{"formula": "triclinic ordered BaLaCuSe₁.₅S₁.₅", "sg": "#2", "case": "superlattice with a 2 + 2 repeat", "xc": "DFT (PBEsol)", "formation energy per atom [eV/atom]": -1.67}
{"formula": "HfNbCr4", "sg": "F-43m", "xc": "MACE-MPA-0 (machine-learned potential)", "formation energy per atom [eV/atom]": -0.10}
{"formula": "tetragonal ordered Cd₀.₅Hg₀.₅Se", "sg": "#123", "case": "superlattice with a 1 + 1 repeat", "xc": "DFT (PBEsol)", "DOS near EF (about ±0.4 eV) [states/eV per atom]": 0.329}
{"formula": "cubic TiFeIrAl", "sg": "#216", "xc": "rMS-RPBEl", "remark": "doubtful", "CBM effective mass [m0]": 0.54}